Calculated properties

## 2H-AlN, Si dopant on a N site (Si_{N}), +1 charge state with 2 unpaired e⁻
r²SCAN results
shortest Si–Al interatomic distance: 2.26 Å
radial force constant of the shortest Si–Al pair: 10.6 eV/Å²
d(Si–Al) for the 2nd closest Al atom: 2.28 Å
Si–Al stretching force constant for the 2nd nearest Al atom: 9.7 eV/Å²
interatomic distance r(Si–Al) to the 3rd closest Al atom: 2.31 Å
Si–Al stretching force constant for the 3rd nearest Al atom: 8.9 eV/Å²